Calculations on monoclinic Ca2Cd2P3 in C2/m, No. 12 with HSE06 yield an enthalpy of formation of -0.8 eV/atom.

Calculations on orthorhombic V2MnSi6 in C222, No. 21 with PBEsol yield an enthalpy of formation of -0.5 eV/atom.